DFT results

The point defect V_Ca⁰ (site 2 of 4) in Ca7Sn2GeN2 [Cmmm, No. 65] (calculated in a cell of 24 atoms) was studied in hybrid DFT (HSE06), where its DOS near EF (about ±0.4 eV) equals 0.259 states/eV per atom.
Ge substituting for Sn (site 2 of 2) in Sn2PtS3Se3 [P3m1] (1 in 8) was studied in DFT (LDA) (remark: doubtful: it includes the strain energy of another functional's geometry), where its substitution energy equals 0.66 eV.
Ca2RuSi2 [C2/m, No. 12] was studied in hybrid DFT (HSE06), where its calculated bandgap equals 0.00 eV.
V3C2 [R-3c] was studied in hybrid DFT (HSE06), where its calculated bandgap equals 0.00 eV.
Within SevenNet-l3i5 (machine-learned potential), the point defect V_Ag⁰ (site 4 of 4) in Ag4Al3 [R3m, No. 160] (28-atom supercell, Al-rich conditions) is found to have an E_f of 0.62 eV.
A (001) surface slab of CaZnSn (thickness t ≈ 8 Å (ordered-cell indices), Cd substitution at the outermost Ca sites) was studied in WC, where its electron work function equals 3.99 eV.
The point defect Co_Ni in Cr2NiB2 [Immm, No. 71] (1 of 7 replaced) was studied in DFT (PBEsol), where its substitution energy equals -0.08 eV.
MgCu2Zn10 [P-1] was studied in DFT (r2SCAN), where its DOS near EF (about ±0.4 eV) equals 0.297 states/eV per atom.
The point defect Sc_Y⁰ in YSc2AlN4 [R-3m, No. 166] (calculated in a cell of 32 atoms) was studied in hybrid DFT (HSE06), where its calculated largest energy gap near the Fermi level equals 1.171 eV and its calculated E_gap (HOMO-LUMO) equals 1.171 eV.
Within rMS-RPBEl, Pb substituting for Sn in stannite Cu2HgSnSe4 [I-42m] (1 in 5) (remark: doubtful: it includes the strain energy of another functional's geometry) is found to have a substitution energy of 0.52 eV.
Within DFT (PBEsol), Ta2TeSe2 [Pm, No. 6] is found to have an average distance between Se and its 3 nearest neighbours of 2.600 Å and an average distance between Te and its 3 nearest neighbours of 2.786 Å.
A 2D sheet of InBi2Te4 [R-3m, No. 166] (thickness of 2 layers) was studied in r2SCAN+D4, where its cleaving energy equals 0.27 J/m².
Within DFT (r2SCAN), the point defect V_C⁰ (next to 2 Si and 2 Ta) in TaSiC2 [P-4m2, No. 115] (calculated in a cell of 32 atoms) is found to have a DOS near EF (about ±0.4 eV) of 0.308 states/eV per atom.
Si4C3Ge [Pmc21, No. 26] was studied in r2SCAN+D3(BJ), where its calculated largest energy gap near the Fermi level equals 0.896 eV and its calculated E_gap (HOMO-LUMO) equals 0.896 eV.
The point defect Ba_Cs in CsKPdH4 [I-4m2, No. 119] (1 of 4 replaced) was studied in rVV10 (remark: doubtful), where its total magnetic moment per cell equals 0.000 Bohr magnetons and its maximum local spin moment equals 0.000 Bohr magnetons.
Within DFT (r2SCAN), Na2ZrSe3(010) [C2/m, No. 12] (6.0 Å slab) is found to have a calculated bandgap of 1.06 eV.